Formula	Space group	Case	lab value	Functional	Remark	Result
InF3 (01-12)	-	reaction InCl* + F* + SiCl4(g) → InCl2* + SiFCl3(g) at a top In atom (originally bonded to 6 F), surface unit cell of 1.17 nm²	-	RPBE//r²SCAN+rVV10	not checked against measurements; a state may be metastable	reaction energy of the ligand's uptake -0.28 eV
CoCl adsorbed on Co/Si-terminated CoSi2(110)	-	-	-	optB88-vdW//rev-vdW-DF2	the same calculation in rev-vdW-DF2 missed its lab check	formation energy relative to Co(s), HCl(g) and H2(g) -1.66 eV
bare wurtzite ZnO(10-10)	-	ordered monolayer of the thiol C10H5F17S (R-SH → RS* + H*, R = 1H,1H,2H,2H-perfluorodecyl, H* on a surface anion), 1.99 molecules/nm², 1 per cell	-	r²SCAN+rVV10 on rev-vdW-DF2 geometries	not checked against measurements	average reaction energy per adsorbate (uncoated surface and gas as reference, negative = favourable) -2.86 eV
aqueous cleavage of the Si-O bond of Si(OSi(OH)3)2(OH)-OSi(OH)3 (a cluster model of SiO2) by HF2⁻	-	associative attack at 1 molar etchant, with 3 more water molecules included explicitly	-	PBE0-D3(BJ)/SMD//B3LYP-D4	this method missed its lab check; the change with temperature is unreliable	log10 of the pseudo-first-order Eyring rate constant per bond in s⁻¹ at 80 °C and 1 mol/L etchant 4.0
the reaction CHNH* → CNH* + H* on N/Ti-terminated TiN(100)	-	-	-	rev-vdW-DF2	not checked against measurements	ΔrE for separately adsorbed species 1.18 eV
reaction Ni(Me-amd)* → Ni(CH3NC(CH3)NCH2)* + H* on Ni(111)	-	Me-amd: N,N'-dimethylacetamidinate	-	RPBE//rev-vdW-DF2	-	activation energy (Ea) relative to the adsorbed reactant state 0.49 eV
electron-attachment-induced cleavage of vapor-phase ZnFBr into neutral ZnBr and the atomic fluorine anion	-	-	-	r²SCAN-D4//ωB97X-D3(BJ)	not checked against measurements	reaction threshold energy from thermochemistry at 0 K 1.80 eV
Mo(C6H6)2(g) → Mo(s) + 2 C6H6(g)	-	-	-	optB88-vdW//rev-vdW-DF2	this method missed its lab check, putting depositions too far uphill	reaction energy (electronic) -1.60 eV; reaction free energy at 200 °C with each gas at 1 bar -2.37 eV; reaction free energy at 300 °C with each gas at 1 bar -2.53 eV; reaction free energy at 400 °C with each gas at 1 bar -2.69 eV
hydroxylated m-HfO2(-111) slab with 2.3 singly coordinated and 2.3 bridge-bonded OH groups per nm² of surface	-	surface O atom (bonded to 3 Hf, and to Hf of the adsorbate; 1.3 Å below the adsorbate-free surface's top heavy atom) beside the adsorbed product of the step O-H* + Hf(NEtMe)4 → O-Hf(NEtMe)3* + HNEtMe, 0.76 nm⁻² coverage	-	r²SCAN on r²SCAN+rVV10 geometries	the product may have lower forms	ground-state Bader charge of O -1.37 e; Bader charge of O with the core hole (hole charge included) -0.84 e
HfO2, tetragonal, S.G. P42/nmc, 6.25% of cation sites occupied by Ti	-	εxx = εyy = 0% referred to the polar phase's (001) plane, this phase's own lowest-energy orientation, one SQS realization, Hf30Ti2O64	-	DFT (PBEsol)	not checked against measurements; the tetragonal cell is distorted, and is tetragonal only on average	shortest pseudocubic lattice parameter 4.999 angstrom; intermediate-length cell edge in the pseudocubic setting 5.074 angstrom; longest cell edge in the pseudocubic setting 5.219 angstrom
VSi2 (vanadium disilicide)	P6222	(10-12) surface, outer planes as cut: Si/Si2/Si/Si at depths of 0.0/0.4/0.9/1.2 Å	VSi2 (P6222): work function 3.2 eV (298 K)	r²SCAN+rVV10//rev-vdW-DF2	not checked against measurements	work function 5.08 eV
corundum vanadium(III) oxide	R-3c	-	-	r²SCAN+rVV10//rev-vdW-DF2	not checked against measurements; open d shells are described poorly without a U; a lower electronic state may exist	enthalpy of formation at 298 K from solid V and O2 gas at 1 bar (harmonic approximation) -2.669 eV/atom
4H-silicon carbide	-	F substituting for C, 4H polytype, charge +3, on the C site with 4 Si at 1.88 to 1.90 Å, atom: C with 4 Si at 1.81 to 1.94 Å, 3.2 Å from the defect	-	r²SCAN ΔSCF	such values missed their lab check	C 1s binding energy shift with respect to the corresponding site in the pristine bulk 1.47 eV; ΔEB(C 1s) relative to the perfect-crystal C site average 1.44 eV; initial-state contribution to the C 1s core-level shift relative to the same site in the perfect crystal 1.51 eV; screening contribution to the C 1s binding-energy shift with respect to the corresponding site in the pristine crystal -0.04 eV
an isolated pair of neutral Zn and W atoms	-	lowest electronic state found, spin-unrestricted	-	scalar-relativistic ωB97M-V	unlike r2SCAN's	2M_S at R = 1.3 Å 2
amorphous multicomponent oxide with In, Ga and Zn cations in a mole ratio of 4:2:3	-	13 non-hydroxyl O atoms (those within 4 Å of the defect) at interstitial H (charge -1; as a hydroxyl; nearest metals Zn at 2.7 Å, Ga at 2.7 Å, Zn at 2.7 Å, In at 2.8 Å and In at 3.0 Å)	-	DFT (r2SCAN)	not checked against measurements; a learned potential made the glass; metals trap two of the electrons, and in HSE06 such forms are almost never as stable as charge +1; includes a lasting rearrangement of the glass; without the cell's charged background, about 0.2 eV higher per unit of positive charge	average initial-state O 1s core-level binding energy shift relative to the same atoms in the defect-free structure -0.04 eV
organosilicate glass (SiCOH) with CH3/Si = 2/3 (Si27C18O45H54 model)	-	one Kr atom, at the minimum-energy site of one simulation cell, centre 2.87 Å from the closest atom of the guest-free glass, closest contact Kr···H = 2.97 Å	-	r²SCAN+rVV10	not checked against measurements; the glass is a bond-switching model	solution energy E_sol (gas-phase reference, negative = bound) -0.24 eV; ZPE correction to E_sol 0.01 eV